With r2SCAN, we obtain for an O vacancy with added N near the interface of orthorhombic HfO2(100) on amorphous SiO2 (d = 0.7 Å from interface 1, in the o-HfO2 region) (remark: one site in one model; a lower state of another sort isn't counted; not checked against measurements) a passivation reaction energy (negative if exothermic) exchanging atoms with N2 molecules (Fermi level at mid-gap of orthorhombic HfO2) of 1.06 eV and a passivation reaction energy (negative if exothermic) from NH3, releasing 3/2 H2 (Fermi level at mid-gap of orthorhombic HfO2) of 2.05 eV.